Calculated properties

Formula  Symmetry  Case  Theory  Calculated band gap [eV]  observed
monoclinic Na$_2$TaNbO$_6$  C2/c  -  PW91  3.8  -
cubic Fe$_3$AlB  Pm-3m  on the lattice of Fe3AlC  GGA-PBE  0.0  -
hexagonal Pt$_2$Si$_3$  P6$_3$/mmc  -  GGA-PBE  0.0  -
ZrSiO4  Cmmm  -  GW (G0W0 from PBE)  3.1  ZrSiO4 (phase not stated): band gap = 6.5 eV (approximate)
tetragonal ZrO$_2$  P4$_2$/nmc  -1.2% biaxial strain in the (001) plane  GW (G0W0 from PBE)  5.7  unstrained ZrO2 (tetragonal, P42/nmc): band gap = 5.8 eV
tetragonal WRuAl$_3$  I4mm  -  r²SCAN  0.0  -
CaPbSn2O6  Pmm2  -  GGA-PBEsol  1.4  -
orthorhombic HfO$_2$  Pbcn  -  HSE06@PBE  6.6  HfO2 (phase not stated): band gap = 5.8 eV (approximate)